Q: What does r²SCAN give for α-MoSi2 (I4/mmm)?
A: The formation energy is -0.47 eV per atom.
In experiments on MoSi2 (I4/mmm), the formation enthalpy is -31.48 kcal/mol (298 K).